First-principles data

According to RPBE//r2SCAN+rVV10, the etch step (*Si)GeH2F + HF(g) → *SiH + GeH2F2(g) (HF breaking the last Ge-Si back bond) on Si(111) covered by 1 ML H (one per top Si atom) (1.15 nm² supercell) (remark: not checked against measurements) has an adsorption energy of the reactant in the initial state, negative when bound of -0.17 eV, an energy of the separated products relative to the separated reactants of -0.38 eV, an energy of the adsorbed product state with respect to the separated reactants of -0.29 eV and a desorption energy of the volatile product of -0.09 eV.